With DFT-PBEsol, we obtain for Fe₃Ga₂Si₄ [Cmcm, #63] a compression modulus of 187 GPa.
With DFT (LDA), we obtain for SiS₂ [P4₂/nmc, #137] (same cell size and shape as GeS₂) (remark: doubtful: a control may not isolate what it is meant to, or may not be quite as described) a compression modulus of 34 GPa.
With DFT-r2SCAN, we obtain for In₂Al₂PSb₃ [P-4m2, #115] a compression modulus of 54 GPa.
With DFT-r2SCAN, we obtain for Pt₁₆BiSb [C2/m, #12] a compression modulus of 232 GPa.